{"compound": "tantalum diselenide (TaSe2)", "system": "two-dimensional (2D) nanosheet, bilayer, 0° twist, Se atop Se", "method": "LDA", "near-Fermi-level density of states (DOS, window half-width ≈ 0.2 eV) [states/eV per atom]": 0.818}